Computed values

Crystal, Symmetry, Functional, Result
TlGaUCl6, No. 163, r2SCAN+U, mean Bader effective charge QB of Tl 0.81 e; mean Bader effective charge QB of Ga 0.78 e; mean Bader effective charge QB of U 2.43 e; mean Bader effective charge QB of Cl -0.67 e
C15H14ClN3O5, No. 2, r2SCAN+rVV10, mean Bader effective charge QB of C 0.23 e; mean Bader effective charge QB of H 0.20 e; mean Bader effective charge QB of O -0.93 e; mean Bader effective charge QB of N -0.44 e; mean Bader effective charge QB of Cl -0.21 e
Mg4Pd2InAl, No. 187, DFT-r2SCAN, mean Bader effective charge QB of Mg 1.48 e; mean Bader effective charge QB of Pd -3.11 e; mean Bader effective charge QB of In -0.36 e; mean Bader effective charge QB of Al 0.64 e
LaAu4Ge, Cmcm, DFT-r2SCAN, mean Bader effective charge QB of La 1.73 e; mean Bader effective charge QB of Au -0.49 e; mean Bader effective charge QB of Ge 0.22 e
CaBiO(CO3)F, No. 54, DFT-r2SCAN, mean Bader effective charge QB of Ca 1.68 e; mean Bader effective charge QB of Bi 2.01 e; mean Bader effective charge QB of C 2.37 e; mean Bader effective charge QB of O -1.30 e; mean Bader effective charge QB of F -0.84 e
Y2TiTaSi2, No. 115, DFT-r2SCAN, mean Bader effective charge QB of Y 1.53 e; mean Bader effective charge QB of Ti 1.07 e; mean Bader effective charge QB of Ta 0.05 e; mean Bader effective charge QB of Si -2.09 e
ScHf2Ga2, No. 127, DFT-r2SCAN, mean Bader effective charge QB of Sc 1.39 e; mean Bader effective charge QB of Hf 1.01 e; mean Bader effective charge QB of Ga -1.70 e
C9H12N2O2S, No. 4, r2SCAN+rVV10, mean Bader effective charge QB of C 0.05 e; mean Bader effective charge QB of H 0.12 e; mean Bader effective charge QB of O -1.41 e; mean Bader effective charge QB of N -1.40 e; mean Bader effective charge QB of S 3.71 e
Rb2NpCl4F2, C2/m, r2SCAN+U, mean Bader effective charge QB of Rb 0.89 e; mean Bader effective charge QB of Np 2.53 e; mean Bader effective charge QB of Cl -0.72 e; mean Bader effective charge QB of F -0.72 e
TlCrP2S7, No. 5, DFT-r2SCAN, mean Bader effective charge QB of Tl 0.75 e; mean Bader effective charge QB of Cr 1.42 e; mean Bader effective charge QB of P 1.61 e; mean Bader effective charge QB of S -0.77 e
Mn3Zn, No. 123, DFT-r2SCAN, mean Bader effective charge QB of Mn 0.16 e; mean Bader effective charge QB of Zn -0.47 e
MnNi2Cu, No. 119, DFT-r2SCAN, mean Bader effective charge QB of Mn 0.69 e; mean Bader effective charge QB of Ni -0.26 e; mean Bader effective charge QB of Cu -0.17 e